Simulation summary

* Mg$_2$In$_3$Ga$_2$ (P$\bar{1}$): DFT-r2SCAN nearest-neighbour Ga–Ga distance 2.54 Å, In–Ga nearest-neighbor distance 2.81 Å, Mg–Ga nearest-neighbor distance 2.86 Å
* ordered W$_{0.5}$Mo$_{0.5}$Se$_2$ (P$\bar{3}$m1): r2SCAN+rVV10 Mo–Se nearest-neighbor distance 2.53 Å, W–Se nearest-neighbor distance 2.53 Å